Simulation summary

Q: What does LDA give for La2YScO8 [#8] (remark: doubtful: it includes the strain energy of another functional's geometry)?
A: The mixing energy relative to LaYO4 and LaScO4 in the Cm structure is 4.215 meV atom⁻¹.